DFT-PBEsol run on Si3C (P-4m2, no. 115) finished: mean density of states in a window of roughly ±0.4 eV centred on E_F = 0.155 states/eV per atom
DFT (LDA) run on HfTiS2Se2 (Pm) finished: mean density of states in a window of roughly ±0.4 eV centred on E_F = 0.214 states/eV per atom
DFT (LDA) run on GeSi5C5Sn (P3m1, no. 156) finished: mean density of states in a window of roughly ±0.4 eV centred on E_F = 0.156 states/eV per atom
DFT-PBE run on 6R-calcium disilicide (R-3m, no. 166), Al(Si) center (site 1 of 2), 25% Al substitution finished: mean density of states in a window of roughly ±0.4 eV centred on E_F = 0.294 states/eV per atom
DFT-r2SCAN run on L12 FePd3, Mn(Fe) center, 25% Mn substitution finished: mean density of states in a window of roughly ±0.4 eV centred on E_F = 0.646 states/eV per atom, spin polarization ratio near the Fermi energy = -38.96 %, net spin magnetization integrated over the cell = 18.31 μ_B, largest local spin magnetic moment μ_spin = 4.119 μ_B
LAK run on ZrAl3-type MgPd3, Cd(Pd) center (site 1 of 3), 4.17% Cd substitution (remark: doubtful) finished: mean density of states in a window of roughly ±0.4 eV centred on E_F = 0.544 states/eV per atom
optB88-vdW run on TiHf3NbC5 (Cm, no. 8), V(Hf) (q = 0) center (site 3 of 3), 30 atoms/cell finished: mean density of states in a window of roughly ±0.4 eV centred on E_F = 0.342 states/eV per atom
r2SCAN+D4 run on AlGa3N2P2 (P3m1, no. 156), ε_biaxial = +2.4%, strain plane (0001) finished: mean density of states in a window of roughly ±0.4 eV centred on E_F = 0.049 states/eV per atom
DFT-PBE run on Sn3GeSb4 (P-3m1, no. 164) finished: mean density of states in a window of roughly ±0.4 eV centred on E_F = 0.487 states/eV per atom
DFT-PBEsol run on Pt3NiSi4 (Pm, no. 6), Al(Si) center (next to 2 Ni and 4 Pt), 1 in every 16 substituted finished: mean density of states in a window of roughly ±0.4 eV centred on E_F = 0.270 states/eV per atom
DFT-r2SCAN run on TaMoS4 (P-6m2, no. 187) finished: mean density of states in a window of roughly ±0.4 eV centred on E_F = 0.321 states/eV per atom
TPSS run on Sr5Sb2PO12 (P-1) finished: mean density of states in a window of roughly ±0.4 eV centred on E_F = 0.094 states/eV per atom